According to ωB97M-V//ωB97X-D3(BJ), gaseous WF4(NH2) (name: amidotetrafluorotungsten) has an energy of the relaxed cation relative to the cation at the neutral geometry of -0.46 eV and a ΔE for anion relaxation from the neutral equilibrium structure of -0.56 eV. According to ωB97M-V//ωB97X-D3(BJ), gaseous P4 (name: tetraphosphorus) has an energy of the relaxed cation relative to the cation at the neutral geometry of -0.56 eV.